Simulation summary

| compound | space group | case | method | remark | result |
|---|---|---|---|---|---|
| CsRh2In2 | P4/nmm | - | r2SCAN+rVV10 | - | mass per unit volume 7.56 g/cm3; formation energy ΔEcp relative to the most competing phases 234 meV per atom; cohesive energy per atom 3.74 eV/atom; Fermi-level density of states 0.42 per eV per atom |
| Mg8Ag7Bi | P4/mmm | - | r²SCAN | - | net spin moment 0.00 Bohr magnetons per atom |
| YCoC | P4_2/mmc | - | r²SCAN | - | net spin moment 0.00 Bohr magnetons per atom |
| Sr2FeScO5 | Pmc21 | - | r2SCAN+U | - | formation enthalpy -3.00 eV/atom |
| LaTh2NbO8 | I-42m | - | r²SCAN | - | calculated band gap Eg 4.18 eV |
| β-Si3N4 | P63/m | - | HSE | - | net spin moment 0.00 Bohr magnetons per atom |
| MnAs2O4 | P42/mbc | - | r2SCAN+U | - | ⟨γ⟩_Wulff 0.33 J/m²; dominant facet family's share of the equilibrium crystal shape (ECS) area 62 %; flatness of the Wulff polyhedron 1; elongation of the equilibrium morphology 1.35; equilibrium crystal shape (ECS) sphericity Ψ 0.90; formation energy at a particle size of 5 nm -1.527 eV/atom |
| CoScTe | F-43m | - | rev-vdW-DF2 | - | cell volume per atom 18.2 Å³/atom |
| (10-1)-oriented NaSrCu2ScZrSe6 surface | P2_1 | against: TiO2 | band alignment (HSE06, as a correction to r2SCAN) | about 1.8 eV more on a face of like energy | conduction-band discontinuity ΔEc with respect to rutile TiO2 (HSE06) 1.38 eV |
| Nb2Se9 | P-1 | - | HSE | - | calculated band gap Eg 1.48 eV |
| SrMgSi2O6 | C2/c | - | an estimate of Eu²⁺'s light (r2SCAN+U ΔSCF and a learned potential's force constants, scaled to measurement) | - | estimated photon energy of the 5d–4f luminescence of divalent europium 2.69 eV |
| Ru9Zn6GeSb8 | Fm-3m | - | r2SCAN+rVV10 | - | G-modulus 81 GPa; Young's modulus (Y) 207 GPa |
| TmMg2 Laves phase | - | hydrogen at an interstitial site | r²SCAN | 4f moments left out | binding energy of an extra hydrogen atom to the host lattice 0.57 eV; volume change on inserting one H atom 1.5 Å^3; change in the cell's net magnetic moment due to a single hydrogen interstitial 0.00 μ_B |
| (001)-oriented KInSe2 surface | C2/c | atoms: as cut, against: water | HSE06, as a correction to r2SCAN+rVV10 | - | HSE06 ionisation potential (IP) 5.73 eV; EA (HSE06) 3.20 eV |
| (10-12)-oriented PbYIO6 surface | P-31c | - | r2SCAN+rVV10 | about 0.5 eV less on a face of like energy; a learned potential puts a cut that couldn't be used 0.33 J/m² lower; the crystal distorts in a learned potential | depth of the conduction band minimum below the vacuum level in semilocal DFT 4.23 eV; ionization potential (semilocal DFT) 6.55 eV |
| GdPaO4 | I4_1/amd | - | r²SCAN | - | net spin moment 0.00 Bohr magnetons per atom |
| LiGdAg3Ir3(SO4)8 | C2 | - | r²SCAN | the magnetic order is undecided | maximum atomic magnetic moment μ_max 6.83 μ_B; μ_0M_s 0.13 T; energy advantage of parallel spin alignment over the best alternative arrangement 0.0 meV per magnetic atom |
| LiCuAl | Imma | (011) surface | r²SCAN | - | workfunction 3.27 eV |
| CsTa3Te2S4 | Amm2 | - | r²SCAN | - | cell volume per atom 28.6 Å³/atom |
| MgFe3Ge2O8 | R-3m | - | r2SCAN+U | - | calculated smallest direct band-gap energy Eg,dir 1.86 eV; calculated SOC-corrected band gap 1.84 eV |
| Cs2Cd2AsTeCl | I4mm | - | r²SCAN | - | formation enthalpy -1.09 eV/atom |
| MgGaAlO4 | Imma | - | r²SCAN | - | G-modulus 96 GPa; Young's modulus (Y) 246 GPa |
| LaSiTe3 | R-3 | - | r²SCAN | - | K0 14 GPa |
| SrLa2Cu2O7 | I4mm | - | r²SCAN | - | calculated band gap Eg 0.15 eV |